First-principles data

| crystal | space group | case | theory | remark | result |
|---|---|---|---|---|---|
| LaYGaSi | F-43m | - | LDA | - | mean density of states in a window of roughly ±0.2 eV centred on EF 0.725 states/eV per atom; mean Fermi speed 4.276 10⁵ m/s |
| K2CsOCl | P4/mbm | - | LDA | doubtful: it includes the strain energy of another functional's geometry | E_f -1.58 eV atom⁻¹ |
| Zn2BeSeTe2 | P3m1 | - | TM | - | E_f -0.42 eV atom⁻¹ |
| CdBeSeTe | Pmm2 | +1.5% biaxial (100) strain at constant perpendicular cell length | optPBE-vdW | - | lowest optical-branch frequency at the BZ center (negative for an imaginary mode) 63.53 cm⁻¹ |
| ZrAuAl | F-43m | - | LDA | - | lowest optical-branch frequency at the BZ center (negative for an imaginary mode) 200.9 cm⁻¹ |
| HgCdMgSe3 | Cm | - | r2SCAN | - | E_f -0.82 eV atom⁻¹ |
| CsFr3Br4Cl4 | Amm2 | - | r2SCAN | - | E_f -1.57 eV atom⁻¹ |
| AgScS2 | P-42_1m | - | PBEsol | - | θD^el 348.3 K |
| W3NbSi8 | Pmmm | - | HSE06 | - | computed energy gap 0.00 eV |
| La2Fe2Al2C | C2/m | - | PET-OMat-S (machine-learned potential) | - | V/N 19.1 Å³/atom |
| TlCaO6I | P312 | - | AK13 | - | electron effective mass 0.71 m_0 |
| PdSr2O4 | Cmmm | - | PBEsol | - | vt (polycrystal) 3.052 km s⁻¹; θD^el 398.9 K |